DFT results

Task: estimate the r²SCAN+rVV10 with HSE06 band edges result for Te on Ga's site in Ga2TeS2 (space group Cc) (site 4a at 0 0.07 0).
Answer: number of unpaired electrons (q = +3) 0.00, number of unpaired electrons (q = +1) 0.00, number of unpaired electrons (q = 0) 1, number of unpaired electrons (q = -1) 0.00, number of unpaired electrons (q = -2) 1 and number of unpaired electrons (q = -3) 0.00

Task: estimate the r²SCAN result for a single zinc impurity atom in antiperovskite Sc₃InN (remark: it replaces In; with a chemical potential of -1.95 eV for the replaced atom).
Answer: solution enthalpy referenced to the pure solute element -1.27 eV